Computed values

When trigonal AlIn$_3$As$_2$Sb$_2$ in P3m1 (+2% [0001] uniaxial strain) is calculated with PET-OMAD-S (machine-learned potential) (remark: without LO-TO splitting), the top zone-centre optical mode is 324 cm⁻¹. We ran r2SCAN on monoclinic AgKCsSb in P2$_1$/m ((001) plane strained biaxially by -3.6%, remaining dimensions unchanged) (remark: without LO-TO splitting) and found that its top zone-centre optical mode is 202 cm⁻¹. We ran LDA on monoclinic BiTeBr in P2$_1$/m and found that its atomic volume is 34.0 Å3/atom. When monoclinic YAg$_5$Ba$_2$Se$_5$S in Cm is calculated with SevenNet-0 (machine-learned potential), the polycrystalline shear modulus in the Voigt-Reuss-Hill approximation is 15.47 GPa, the aggregate Young's modulus Y (VRH) is 41.46 GPa, the Poisson's ratio from the Hill-averaged bulk and shear moduli is 0.340, the polycrystalline P-wave velocity is 3.243 km/s, the S-wave velocity of the polycrystalline material is 1.598 km/s and the Debye temperature derived from elastic moduli is 180.2 K. We ran r2SCAN on rhombohedral Cd$_4$S$_3$Se in R3m and found that its formation energy from the elements is -0.80 eV/atom. We ran r2SCAN on tetragonal NaBSiS$_4$ in I-4 (remark: doubtful) and found that its CBM effective mass is 0.70 m_e. We ran LDA on rhombohedral IrSrGe$_2$ in R-3m (lattice parameters set to SrNiGe$_2$ values) and found that its calculated band gap is 0.00 eV. We ran r2SCAN+D3(BJ)-ATM on triclinic H$_4$MgCdO$_4$ in P1 and found that its ε(0) is 7.0. We ran HSE06 on In4AlP3Sb2 in Imm2 (at 8 GPa) and found that its largest Sb–ligand distance in the first coordination shell is 2.683 Å and its volumetric change is -9.938 %. We ran MS0 on hexagonal AlPtHf in P6$_3$/mmc and found that its near-Fermi-level density of states (DOS, window half-width ≈ 0.2 eV) is 0.566 states/eV per atom. We ran HSE12 on Cu2Sb-type MnGeAl (remark: without LO-TO splitting) and found that its top zone-centre optical mode is 372 cm⁻¹. We ran PBEsol on HfGeO4 in I41/a (+2.4% uniaxial strain along [100]) and found that its min. optical phonon freq. at Γ (imag. as negative) is 135.6 cm⁻¹, its average ε$_∞$ is 4.790 and its isotropically averaged refractive index n(λ → ∞) is 2.189. We ran MACE-MPA-0 (machine-learned potential) on K2NiF4-type ZnRb$_2$F$_4$ (remark: without LO-TO splitting) and found that its top zone-centre optical mode is 345 cm⁻¹. When orthorhombic Mo$_5$Ti$_3$ in Amm2 is calculated with PET-OMat-S (machine-learned potential), the polycrystalline shear modulus in the Voigt-Reuss-Hill approximation is 39.27 GPa, the aggregate Young's modulus Y (VRH) is 109.8 GPa, the Poisson's ratio from the Hill-averaged bulk and shear moduli is 0.399, the polycrystalline P-wave velocity is 5.356 km/s, the S-wave velocity of the polycrystalline material is 2.199 km/s and the Debye temperature derived from elastic moduli is 294.5 K. When rhombohedral Mg$_3$ZnS$_3$Se in R3m ((11-20) plane strained biaxially by +1.5%, remaining dimensions unchanged) is calculated with r2SCAN+D4, the calculated band gap is 2.66 eV. When 1T-HfSe2 in P-3m1 (-0.5% uniaxial strain along [0001]) is calculated with r2SCAN+D3(BJ), the mean transverse normal strain is 0.028 %. When tetragonal PdBa$_2$H$_4$ in I4/mmm is calculated with vdW-DF-cx, the min. optical phonon freq. at Γ (imag. as negative) is 72.33 cm⁻¹. We ran WC on tetragonal Ir$_2$WTi$_3$ in P4/mmm and found that its near-Fermi-level density of states (DOS, window half-width ≈ 0.2 eV) is 0.701 states/eV per atom. When rhombohedral NbNaO$_2$ in R3m is calculated with vdW-DF-cx, the formation energy from the elements is -2.45 eV/atom. We ran r2SCAN on trigonal Al$_2$GaP$_2$As in P3m1 (at p = 2 GPa) and found that its calculated direct gap E$_g$,dir is 2.159 eV. When tetragonal CaBa$_3$ in P4/mmm (lattice parameters set to Ba$_3$Sr values) is calculated with r2SCAN-L, the average Fermi velocity is 1.822 10⁵ m/s. We ran HSE06 on CuPdIn in C2/m and found that its formation energy from the elements is -0.42 eV/atom. We ran PBEsol on BaAgSi2P3 in P21/m and found that its ε(0) is 17.9. When CdSrO₂ in #62 is calculated with PBEsol, the min. optical phonon freq. at Γ (imag. as negative) is 60.07 cm⁻¹.